Simulation summary

1. clean RuAl(110), Ru atom (bonded to 7 C, and to 2 Al of the surface) of intact adsorbed tricarbonyl(1,3-cyclohexadiene)ruthenium, coverage 1.00 per nm²: PBEsol ΔSCF on r2SCAN+rVV10 geometries (remark: its lab check passed, but had no case like this; its calibration, in a metal, may not carry over; less sure for a transition metal in a compound) Ru 3d5/2 BE (vs. EF, one-point calibration to experiment) 280.22 eV
2. bare GaAs(110), surface As atom (bonded to 3 Ga, and to In of the adsorbate; 0.2 Å below the adsorbate-free surface's top heavy atom) beside reacted InMe3 (split into C2H6In (on As) and CH3 (on Ga)), coverage 0.74 per nm²: r2SCAN on r2SCAN+rVV10 geometries (remark: other products may be lower) ground-state partial charge on As from Bader analysis -0.78 e, final-state Bader charge of As, including the core-hole charge -0.80 e
3. wurtzite ZnO with Mg on 33.3% of the cation sites, stress-free, one quasi-random Zn32Mg16O48 cell, uniform polarization reversal through the layered hexagonal structure: r2SCAN meta-GGA c-axis spontaneous polarization, half the polarization change on switching 82.2 μC/cm²
4. Si₃H₈* → SiH₃SiH₂SiH₂* + H* on Si-terminated TiSi(210) (b < c < a): harmonic transition-state theory on RPBE//rev-vdW-DF2 (remark: an adsorbate has partly split; it probably has a faster way to split) log10 kf(200 °C) in s⁻¹ 10.5, log10 kf(300 °C) in s⁻¹ 10.8, log10 kf(400 °C) in s⁻¹ 11.1, log10 of the site-normalized backward rate constant in s⁻¹ at unit coverages, 300 °C 9.0
5. the gas-phase oxidative addition W(CO)5 + HI → WHI(CO)5: ωB97X-D3(BJ) Hirshfeld charge of W in the first reactant 0.13 e, separation between the I and H atoms of the second reactant's reacting bond 1.61 Å, MBO(I–H) for the reacting bond in the second reactant 0.99, Hirshfeld partial charge on the I atom of the second reactant -0.06 e
6. amorphous Ta₂O₅ with 4.7 OH/nm², reaction O-H* + Hf(NMe2)4 → O-Hf(NMe2)3* + HNMe2 (Hf(NMe2)4 = tetrakis(dimethylamido)hafnium) at a full inhibitor layer of bis(dimethylamino)dimethylsilane (bound by SiMe2(NMe2)2 + H* → SiC4H12N* + C2H7N; 3.1 per nm²), less one molecule per cell,, 1.27 nm² cell, gas at 10 Pa: transition-state theory on ωB97M-V//r2SCAN+rVV10 (remark: not checked against measurements; from a constrained structure, not a true saddle; one patch of a glass that a learned potential made; the slab has a lower form; with estimated vibrations) log10(r_net / s⁻¹) per site at 150 °C, competing reactions neglected 0.7, log10(r_net / s⁻¹) per site at 250 °C, competing reactions neglected -0.7, log10(r_net / s⁻¹) per site at 350 °C, competing reactions neglected -1.7
7. Sc/Ta co-doped orthorhombic Pbcn Hf₀.₅Zr₀.₅O₂ with 12.5% Sc and 12.5% Ta on the cation sites, stress-free, one quasi-random Hf12Zr12Sc4Ta4O64 cell: r2SCAN+rVV10 Ta effective coordination number 5.7, d_mean(Ta), bond length 1.983 Å, O effective coordination number 2.9, d_mean(O), bond length 2.071 Å
8. the reaction SiH3CH3* → CH3* + SiH3* on Si-terminated C54-TiSi2(111): RPBE//rev-vdW-DF2 transition-state energy referenced to the vapor-phase reactant 1.05 eV